Simulation summary

We ran GGA-PBEsol on a 3-atom Pt cluster on bare RuO2(110) (lowest form found, unreacted with the surface) (remark: the same calculation in r2SCAN+rVV10 missed its lab check; the program warned about an electronic state; the slab's magnetism may be an artefact) and found that its binding energy per atom against free atoms (positive if bound) is 4.68 eV. When a 5-atom Bi cluster supported on H-covered Ru(0001) (one full layer of H, all in fcc hollows) (best structure from the search, no reaction with the substrate) is calculated with GGA-PBEsol (remark: the same calculation in r2SCAN+rVV10 missed its lab check; a larger cell may hold a lower, longer shape), the binding energy per atom against free atoms (positive if bound) is 3.07 eV and the energy to split into adsorbed clusters of 3 and 2 atoms is -1.24 eV. When a supported Nb_6 cluster on bare ZrN(100) (best structure from the search, no reaction with the substrate) is calculated with GGA-PBEsol (remark: the same calculation in r2SCAN+rVV10 missed its lab check; the program warned about an electronic state), the binding energy per atom against free atoms (positive if bound) is 6.40 eV. When a 5-atom Pt cluster on W(110), with half a layer of O in threefold hollows (2×1) (lowest form found, unreacted with the surface) is calculated with GGA-PBEsol (remark: the same calculation in r2SCAN+rVV10 missed its lab check; a larger cell may hold a lower, longer shape; rests on an intact structure that is metastable against reacting with the surface; the program warned about an electronic state; the flat form may be barely stable, or a saddle; the flat form isn't level), the binding energy per atom against free atoms (positive if bound) is 5.58 eV. We ran HSE06+D3(BJ)//r²SCAN+rVV10 on a 6-atom Nb cluster on Si(111), with one CH3 on each top Si atom (lowest form found, unreacted with the surface) (remark: the same calculation in r2SCAN+rVV10 missed its lab check; may include a change of the surface itself; rests on an intact structure that is metastable against reacting with the surface) and found that its binding energy per atom against free atoms (positive if bound) is 3.75 eV and its energy to split into adsorbed clusters of 4 and 2 atoms is 5.80 eV. We ran HSE06+D3(BJ)//r²SCAN+rVV10 on SiO2(101)-supported Sb_6 (α-cristobalite phase, 2.4 –OSiMe3 and 2.4 –OH per nm² of surface) (best structure from the search, no reaction with the substrate) (remark: the same calculation in r2SCAN+rVV10 missed its lab check; may include a change of the surface itself) and found that its binding energy per atom against free atoms (positive if bound) is 2.44 eV and its energy to split into adsorbed clusters of 4 and 2 atoms is 1.45 eV. We ran rev-vdW-DF2 on the Sn_3 cluster on a 1T-SnS2 monolayer (best structure from the search, no reaction with the substrate) (remark: the same calculation in r2SCAN+rVV10 missed its lab check; the program warned about an electronic state) and found that its binding energy per atom against free atoms (positive if bound) is 2.84 eV. When an adsorbed 2-atom Nb cluster on hydroxylated monoclinic-phase HfO2(-111) carrying 2.3 terminal and 2.3 bridging OH per nm² (best structure from the search, no reaction with the substrate) is calculated with GGA-PBEsol (remark: the same calculation in r2SCAN+rVV10 missed its lab check; rests on an intact structure that is metastable against reacting with the surface; the program warned about an electronic state), the binding energy per atom against free atoms (positive if bound) is 4.54 eV. We ran GGA-PBEsol on a 4-atom Mn cluster on a free monolayer of MoS2, with one top S in 16 missing (lowest form found, unreacted with the surface) (remark: the same calculation in r2SCAN+rVV10 missed its lab check) and found that its binding energy per atom against free atoms (positive if bound) is 3.10 eV. When Re6 cluster adsorbed on monolayer WS2 (best structure from the search, no reaction with the substrate) is calculated with HSE06+D3(BJ)//r²SCAN+rVV10 (remark: the same calculation in r2SCAN+rVV10 missed its lab check), the binding energy per atom against free atoms (positive if bound) is 4.23 eV. We ran GGA-PBEsol on a supported Sn_2 cluster on bare TaC(100) (best structure from the search, no reaction with the substrate) (remark: the same calculation in r2SCAN+rVV10 missed its lab check; the program warned about an electronic state) and found that its binding energy per atom against free atoms (positive if bound) is 3.87 eV. We ran rev-vdW-DF2 on Sn2 cluster adsorbed on monolayer MoSe2 (best structure from the search, no reaction with the substrate) (remark: the same calculation in r2SCAN+rVV10 missed its lab check; the program warned about an electronic state) and found that its binding energy per atom against free atoms (positive if bound) is 1.98 eV.